compound; space group; case; functional; result; experiment
GeBi4Te7; P-3m1; +3% biaxial strain in the (0001) plane, other dimensions held; DFT-LDA; calculated E_g^dir 0.336 eV; unstrained GeBi4Te7 (P-3m1): band gap = 0.22 eV (0 K)
MgZnF4; Cmmm; -; DFT-LDA; mean atomic volume 11 Å³ per atom; -
potassium metasilicate (K2SiO3); Cmc21; -; MACE-MPA-0 (machine-learned potential); ΔH_f -2.4 eV per atom; K2SiO3 (phase not stated): formation enthalpy = -357.1 kcal/mol (single crystal, 298 K)
VRuS4; P21/c; at 5 GPa; DFT (PBEsol); "density of states within about 0.4 eV of the Fermi energy 0.339 states/eV per atom; spin polarisation of the electronic states near the Fermi level 9.39 %; highest spin magnetic moment among all atomic sites 2.240 Bohr magnetons"; -